Computed values

Formula  Symmetry  Case  Theory  Remark  Result
wurtzite AlN with Si on 2.08% of the cation sites and C on 2.08% of the anion sites  -  no applied stress, one SQS realization with cell contents Al47SiCN47, uniformly poled (one domain)  PBEsol  not checked against measurements  e33 1.59 C/m2; e31 -0.64 C/m2; e15 -0.34 C/m2; clamped-film piezoelectric coefficient e31,f -1.11 C/m2
P-O cleavage in PO(OH)2-OPO(OH)2 (cluster model of PSG, etchant: HF, solvent: water)  -  with 3 extra explicit water molecules and 1 M etchant, via an associative route  ωB97M-V/SMD//B3LYP-D4  this method missed its lab check  Gibbs free energy barrier at 25 °C (largest rise from the reactants or any preceding minimum) 79.8 kJ mol⁻¹; log10(k_Eyring/s⁻¹) per bond at 25 °C with 1 mol/L etchant -1.2; log10 of the dilute-limit bimolecular TST rate constant per bond in M⁻¹ s⁻¹ at 25 °C 2.2
gaseous NbMe  -  name: methylniobium  CCSD(T)//ωB97X-D3(BJ)  not checked against measurements; a ground state's spin is unsure  electron affinity E(optimized neutral) − E(optimized anion) 0.81 eV; VDE of the anion 0.81 eV
PTa  I41md, No. 109  unsupported nanowire of diameter 0.41 nm with its axis along [110], made, modeled as a periodic Ta2P2 cell of 4 atoms  r2SCAN  magnetic here, unlike the bulk, perhaps spuriously  max. site magnetic moment 0.70 μB; lowest signed atom-resolved magnetic moment (positive along the largest moment) -0.70 μB; signed sum of atomic magnetic moments in the 4-atom cell 0.00 μB